First-principles data

Task: estimate the r²SCAN result for an interstitially incorporated N₂ molecule in amorphous indium-zinc oxide (In:Zn molar ratio of 5:1) (mean over sites beside voids) (remark: a learned potential made the glass; not checked against measurements; a lower hop is often missed; one hop doesn't show how mobile it is).
Answer: lowest barrier for an elementary N₂ migration step at charge 0 1.77 eV

Task: estimate the r²SCAN+rVV10 result for B+La co-substituted rocksalt AlN (cation-site fractions: 4.17% B, 4.17% La) (stress-free, one quasi-random Al44B2La2N48 cell).
Answer: average Bader charge per Al atom 2.53 e, average Bader charge per La atom 1.79 e, average Bader charge per B atom 2.25 e and average Bader charge per N atom -2.49 e

Task: estimate the rev-vdW-DF2//r²SCAN+rVV10 result for the ligand transfer O* + PCl3 → O-PCl2* + Cl*, which hands Cl to a top Mg atom (originally bonded to 5 O) on pristine MgO(100) surface (1.41 nm² cell) (remark: not checked against measurements; a higher saddle may lie on the way; the saddle covers only a later part of the step; the saddle may be that of another motion).
Answer: reaction barrier with respect to the adsorbed reactant 0.59 eV and energy of the transition state relative to the isolated reactants -0.76 eV

Q: What does r²SCAN+rVV10 give for O3 adsorbed on GaAs(100)-(2×2), ending in As dimers with one H each (coverage 0.78 per nm², intact) (remark: not checked against measurements; at best metastable, as a reacted form is lower in r2SCAN+rVV10; a bond of the surface opens)?
A: The adsorption energy E_ads (negative = exothermic) is -2.43 eV.

Task: estimate the HSE06 on r²SCAN geometries result for an In atom (bonded to 6 O; 2.63 Å from the defect) at interstitial H (charge -1; as a hydroxyl; nearest metals Ga at 2.3 Å, Ga at 2.5 Å, Ga at 2.6 Å, Zn at 2.6 Å and In at 2.6 Å) in amorphous In-Ga-Zn-O (In:Ga:Zn = 2:1:2) (remark: such values missed their lab check, which had only other elements; a learned potential made the glass; metals trap two of the electrons, and in HSE06 such forms are almost never as stable as charge +1; includes a lasting rearrangement of the glass).
Answer: ¹¹⁵In C_Q 217 MHz

Task: estimate the TASK result for O_i near the a-HfO₂/a-InGa₃Zn₂O₈ interface (0.7 Å into the amorphous HfO2 from interface 1, bonded to 1 O at charge +2, bonded to 2 Hf + 2 Zn at charge -2) (remark: one site in one model; the glass itself may hold the carrier; includes a wider rearrangement of the stack; not converged with the cell's size; the same calculation in HSE06 missed its lab check).
Answer: (0/-2) charge transition level above the VBM of amorphous InGa₃Zn₂O₈ 0.97 eV

Task: estimate the r²SCAN result for a vacancy of O in ceria (CeO2) [Fm-3m] (net spin 0 μB at charge +2 and 1 μB at charge +1) (remark: depends on the cell's size).
Answer: generalised configuration coordinate offset ΔQ between the +2 and +1 charge states 0.09 amu^½ Å and ΔR_max between charge states +2 and +1 0.01 Å

Task: estimate the RPBE//rev-vdW-DF2 result for Ru(acac)2(CO)₂(ads) → Ru(CH₃C(O)CHC(CH₂)O)(acac)(CO)₂(ads) + H(ads) on Si-precovered Ru(10-15) (5.9 Si/nm²) (1.69 nm² cell, acac: acetylacetonate).
Answer: TS energy vs. gas-phase reactant 1.58 eV

Task: estimate the PBE0-D3(BJ)//ωB97X-D3(BJ) result for the gas-phase ligand exchange MoO2(acac)2 + AlCl3 → MoO2(acac)Cl + Al(acac)Cl2 (acac: acetylacetonate) (remark: not checked against measurements; part of the path wasn't followed, so the barrier may be higher).
Answer: singlet TS enthalpy at 298 K with respect to the isolated reactants -94.1 kJ/mol

Task: estimate the r²SCAN result for a Si dangling bond (backed by three Si, a centre of the Pb family) with added O near the interface of SiO₂/Si(001) (model 3) (0.9 Å into the Si from interface 1) (remark: one site in one model; the site was built around H, so may be tight; a lower structure may be missing; the passivant also bonds to other atoms; includes a wider rearrangement of the stack; not checked against measurements).
Answer: O binding energy at fixed charge state q = +1 (free-atom reference, positive = bound) 7.86 eV and binding energy referenced to a single O atom in vacuum (p-type limit with E_F at the Si VBM, positive for exothermic binding) 7.71 eV

Q: What does r²SCAN on r²SCAN+rVV10 geometries give for the reaction Al-O + CH3OH → Al-OCH3 + H-O of one molecule with one Al-O bond in LaAlO₃ with an amorphous structure (at one 1.72 Å bond picked for a low transition state, with the attacked Al bonded to 4 O, and the leaving O to 1 Al and 2 La at angles of 103° and 143° to the bond) (remark: not checked against measurements; a learned potential made the glass; other bonds change too; the search is unsure in glasses with a metal)?
A: The encounter complex energy relative to the infinitely separated molecule and glass is 0.62 eV.

Task: estimate the r²SCAN result for Sr_Ba in tetragonal barium metatitanate [P4mm] (remark: the perfect host is probably unstable at 0 K; this charge state isn't settled).
Answer: nearest-neighbour distance d_NN of Sr (neighbour: O), charge +2 2.48 Å and distance of the Sr atom from the lattice site, charge +2 0.20 Å

Task: estimate the optB88-vdW//rev-vdW-DF2 result for TiCl₃ on Si/Ti-terminated Ti₅Si₃(0001) (remark: the same calculation in rev-vdW-DF2 missed its lab check on binding energies; the program warned about an electronic state).
Answer: harmonic ΔG_ads at 200 °C, 10 Pa -2.85 eV, harmonic ΔG_ads at 300 °C, 10 Pa -2.57 eV and harmonic ΔG_ads at 400 °C, 10 Pa -2.29 eV

Q: What does r²SCAN with a full core hole give for an O atom (of a hydroxyl; neighbours Ga at 1.98 Å (which has 5 O), In at 2.32 Å (5 O), In at 2.34 Å (5 O); H at 0.986 Å; 0.99 Å from the defect) at interstitial H (charge +1; as a hydroxyl; nearest metals Ga at 2.4 Å, In at 2.7 Å, In at 2.8 Å, Ga at 2.9 Å and Zn at 3.0 Å) in amorphous In-Ga-Zn-O (In:Ga:Zn = 2:1:1) (1 eV broadening, energy scale calibrated to ZnO's measured peak) (remark: such values missed their lab check; a learned potential made the glass)?
A: The oxygen K-edge XAS onset (0.25 Mb cross-section threshold) is 533.49 eV, the centre of gravity of the oxygen K-edge X-ray absorption spectrum over 528–548 eV is 539.50 eV, the X-ray absorption peak energy E_p (O K edge, 1st of 4 peaks) is 534.8 eV, the O K-edge photoabsorption peak location (no. 2 of 4) is 536.7 eV, the hν at O K-edge XAS peak 3 of 4 is 540.1 eV and the energy of the 4th of 4 peaks in the oxygen K-edge X-ray absorption spectrum is 546.6 eV.

Q: What does r²SCAN-D4/SMD//B3LYP-D4 with 12 explicit outer waters give for the uptake of one C₆H₁₅NO₃ molecule by [Zr(OH)₄(H₂O)₂](aq) to produce [Zr(C₆H₁₂NO₃)(OH)(H₂O)](aq) with loss of 4 H₂O (ligand, in any protonation state: triethanolamine) (remark: not checked against measurements, and ωB97M-V/SMD's mean absolute error on binding constants is 2.5 log units)?
A: The log_10 K (25 °C) is 4.7.

Task: estimate the PBEsol on HSE06 geometries result for Sr on Zr's site in monoclinic ZrO2 [P21/c] (charge -1, spin 1/2, about C1 symmetry, nucleus: Zr with 7 O at 2.03 to 2.32 Å, 3.92 Å from the atom with the most spin) (remark: this charge is never the stable one; the isotropic part is numerically unsure by about 3 MHz; the isotropic part lacks core polarization).
Answer: isotropic ⁹¹Zr HFCC -4.64 MHz